Simulation summary

According to r2SCAN+rVV10, Ag1 In1 Se3 Zn1 (space group Cm) has a ρ_calc of 5.64 g/cm3, a decomposition energy (negative if stable) of 18 meV/atom and a cohesive energy of 3.19 eV atom⁻¹. According to HSE06+D3, Na2PdSe2 (space group Cmc21) has a theoretical min. direct gap of 2.21 eV, a theoretical Eg (with SOC) of 1.57 eV, a ρ_calc of 4.96 g/cm3 and a decomposition energy (negative if stable) of -43 meV/atom. At the DFT-r2SCAN level, the (11-22) surface of WAl5 (space group P6322) shows a work function of 4.34 eV. At the PBEsol, with HSE06's band energies level, Cd2ZnS3 (space group Imm2) shows a momentum scattering time of holes of 18 fs, a p-type Seebeck coefficient magnitude predicted by that model for 10¹⁸ carriers/cm³ of 500 μV/K, a density of states effective mass m*d of holes from HSE06 bands of 1.01 m_e and a hole mobility weighted by the density-of-states effective mass to the power 3/2 of 34 cm² V⁻¹ s⁻¹. At the DFT-r2SCAN level, Hf1 Sc1 Sn1 (space group P63/mmc) shows a volume per atom of 21.6 Å³ per atom. At the r2SCAN+rVV10 level, Ag1 Cs1 Te2 (space group C2/m) shows a ρ_calc of 5.65 g/cm3, a decomposition energy (negative if stable) of 20 meV/atom and a cohesive energy of 2.85 eV atom⁻¹. At the r2SCAN+U level, Fe1 O6 V2 (space group C2/c) shows a r2SCAN+U BTE phonon MFP at 50% thermal conductivity accumulation at 300 K of 4.2 nm and a four-phonon contribution to the total scattering rate of heat-carrying phonons at 300 K (BTE, r2SCAN+U) of 22.0 %. At the DFT-HSE06 level, La4Pt3Te (space group Cmcm) shows a theoretical energy band gap of 0.00 eV.